crystal & symmetry & case & functional & threshold energy for strong absorption (10 per micrometer) [eV] & R(589 nm) [%] & real refractive index (589 nm) & extinction coefficient at 589 nm & real refractive index (193 nm) & extinction coefficient at 193 nm \\
\hline
SrPbGeSe4 & Ama2 & shear strain of +2.4% between the [100] and [010] directions & r²SCAN & 2.418 & 29.84 & 3.404 & 0.103 & 1.790 & 1.990 \\